DFT results

revPBE gives the (010) surface of Pt2Mo-type VNi2 (space group Immm) (8.8 Å film) a density of states within about 0.2 eV of the Fermi energy of 1.253 states/eV per atom.

r2SCAN gives fcc platinum (110) (7.0 Å film) a density of states within about 0.2 eV of the Fermi energy of 1.768 states/eV per atom.

revPBE predicts that SnAuAg (space group I4mm) has a density of states within about 0.2 eV of the Fermi energy of 0.296 states/eV per atom.

PBE predicts that TiZrSi2 (100) (space group P21/m) (10.3 Å film) has a density of states within about 0.2 eV of the Fermi energy of 0.566 states/eV per atom.

WC predicts that NiCo2Si6 (space group I4/mmm) has a density of states within about 0.2 eV of the Fermi energy of 0.240 states/eV per atom.

PBEsol predicts that InBNSb (space group R3m) has a density of states within about 0.2 eV of the Fermi energy of 0.128 states/eV per atom.

r2SCAN+rVV10 predicts that the (001) surface of TiVSi4 (space group P2/c) (6.1 Å film) has a density of states within about 0.2 eV of the Fermi energy of 0.502 states/eV per atom, a spin polarization ratio near the Fermi energy of 20.91 % and a maximum local spin moment of 1.579 Bohr magnetons.

r2SCAN gives the (110) surface of CoPd (space group Pmmm) (8.5 Å film) a density of states within about 0.2 eV of the Fermi energy of 0.731 states/eV per atom, a spin polarization ratio near the Fermi energy of -69.08 % and a maximum local spin moment of 2.163 Bohr magnetons.

r2SCAN+SOC gives WTiO4 (100) (space group I-4m2) (7.8 Å film) a density of states within about 0.2 eV of the Fermi energy of 0.148 states/eV per atom.

PBEsol gives VFe2N3 (space group P3m1) a density of states within about 0.2 eV of the Fermi energy of 0.726 states/eV per atom, a spin polarization ratio near the Fermi energy of 20.75 % and a maximum local spin moment of 0.324 Bohr magnetons.

PBEsol gives A-type dicerium trioxide (0001) (17.8 Å film) a density of states within about 0.2 eV of the Fermi energy of 1.808 states/eV per atom, a spin polarization ratio near the Fermi energy of 95.93 % and a maximum local spin moment of 0.913 Bohr magnetons.

PBE predicts that fcc palladium has a density of states within about 0.2 eV of the Fermi energy of 2.230 states/eV per atom and an average band velocity magnitude at E_F of 2.753 10⁵ m/s.